| crystal | case | method | remark | result |
|---|---|---|---|---|
| bare W(110) slab | reaction SiH2(NEt2)2 → SiH2(NEt2)* + NEt2* (SiH2(NEt2)2 = bis(diethylamino)silane) at a full inhibitor layer of aniline (bound by aniline → C6H6N* + ½ H2; 2.7 per nm²), surface cell area 1.48 nm², p = 10 Pa | transition-state theory on r2SCAN+rVV10 | not checked against measurements; the inhibitors move aside, over an unknown barrier; the product can fall back, so it assumes a further step that takes 1 s; with estimated vibrations | log10 of the site-normalised net rate (s⁻¹) at 150 °C, parallel reactions not considered -26.5; log10 of the site-normalised net rate (s⁻¹) at 250 °C, parallel reactions not considered -24.7; log10 of the site-normalised net rate (s⁻¹) at 350 °C, parallel reactions not considered -23.4 |
| bare Cu(111) slab | reaction Hf(OiPr)4 → C12H27HfO4* + H* (by C-H scission; Hf(OiPr)4 = tetraisopropoxohafnium), surface cell area 1.48 nm², p = 10 Pa | transition-state theory on optB88-vdW//r2SCAN+rVV10 | r2SCAN+rVV10 missed its lab check on sticking probabilities; assumes that the H is carried off | log10 of the site-normalised net rate (s⁻¹) at 150 °C, parallel reactions not considered 2.2; log10 of the site-normalised net rate (s⁻¹) at 250 °C, parallel reactions not considered 3.7; log10 of the site-normalised net rate (s⁻¹) at 350 °C, parallel reactions not considered 3.2; log10 of the site-normalised net rate (s⁻¹) at 450 °C, parallel reactions not considered 2.3 |
| amine-functionalized monoclinic HfO2(001) bearing 3.8 bridging NH2 and 3.8 bridging OH groups per square nanometer | reaction O-H* + SiMe3(NMe2) → O-SiMe3* + HNMe2 (SiMe3(NMe2) = (dimethylamino)trimethylsilane), surface cell area 1.06 nm², p = 10 Pa | transition-state theory on optB88-vdW//r2SCAN+rVV10 | r2SCAN+rVV10 missed its lab check on sticking probabilities; an approximate top, which may be no true saddle; the slab has a lower form; with estimated vibrations | log10 of the site-normalised net rate (s⁻¹) at 150 °C, parallel reactions not considered -17.2; log10 of the site-normalised net rate (s⁻¹) at 250 °C, parallel reactions not considered -14.6; log10 of the site-normalised net rate (s⁻¹) at 350 °C, parallel reactions not considered -12.7; log10 of the site-normalised net rate (s⁻¹) at 450 °C, parallel reactions not considered -11.4 |
| clean TiN (100) facet | reaction Hf(OtBu)4 → C16H35HfO4* + H* (by C-H scission, with the H going to the surface's N; Hf(OtBu)4 = tetrakis(tert-butoxo)hafnium), surface cell area 1.78 nm², p = 10 Pa | transition-state theory on rev-vdW-DF2//r2SCAN+rVV10 | this method missed its lab check on sticking probabilities; the product can fall back, so it assumes a further step that takes 1 s; the product is barely a minimum | log10 of the site-normalised net rate (s⁻¹) at 150 °C, parallel reactions not considered -15.4; log10 of the site-normalised net rate (s⁻¹) at 250 °C, parallel reactions not considered -12.5; log10 of the site-normalised net rate (s⁻¹) at 350 °C, parallel reactions not considered -10.6; log10 of the site-normalised net rate (s⁻¹) at 450 °C, parallel reactions not considered -10.5 |
| (101) surface of α-cristobalite SiO2 with an areal chlorine density of 4.9 nm⁻² | reaction Mo(PhEt)2 → Mo(PhEt)* + PhEt (Mo(PhEt)2 = bis(ethylbenzene)molybdenum), surface cell area 1.63 nm², p = 10 Pa | transition-state theory on ωB97M-V//r2SCAN+rVV10 | r2SCAN+rVV10 missed its lab check on sticking probabilities; a higher saddle may lie on the way; a lower path may exist; an upper limit | log10 of the site-normalised net rate (s⁻¹) at 150 °C, parallel reactions not considered -23.1; log10 of the site-normalised net rate (s⁻¹) at 250 °C, parallel reactions not considered -18.8; log10 of the site-normalised net rate (s⁻¹) at 350 °C, parallel reactions not considered -15.9; log10 of the site-normalised net rate (s⁻¹) at 450 °C, parallel reactions not considered -13.7 |
| Ru(0001) with a (2×2) overlayer of 0.25 ML O in hcp hollow sites | reaction Ru(EtCp)2 → C14H17Ru* + H* (by C-H scission, with the H going to the surface's O; Ru(EtCp)2 = bis(ethylcyclopentadienyl)ruthenium) at a full inhibitor layer of aniline (bound by aniline → C6H6N* + ½ H2; 4.0 per nm²), surface cell area 1.76 nm², p = 10 Pa | transition-state theory on rev-vdW-DF2//r2SCAN+rVV10 | not checked against measurements; the inhibitors move aside, over an unknown barrier; the product can fall back, so it assumes a further step that takes 1 s; with estimated vibrations | log10 of the site-normalised net rate (s⁻¹) at 150 °C, parallel reactions not considered -31.2; log10 of the site-normalised net rate (s⁻¹) at 250 °C, parallel reactions not considered -27.9; log10 of the site-normalised net rate (s⁻¹) at 350 °C, parallel reactions not considered -25.7 |